PbSc4C2S (P-6m2)
functional: DFT (r2SCAN)
per-atom electron population of the occupied Sc(3d) states: 1.7
barycentre of the filled part of the Sc 3d band referenced to the Fermi energy: -2.74 eV
per-atom electron population of the occupied Pb(6s) states: 1.7
barycentre of the filled part of the Pb 6s band referenced to the Fermi energy: -8.57 eV
per-atom electron population of the occupied Pb(6p) states: 2.8
barycentre of the filled part of the Pb 6p band referenced to the Fermi energy: -2.18 eV

LaCa14Sr (P4/mmm)
functional: DFT (r2SCAN)
formation energy per atom: 0.02 eV atom⁻¹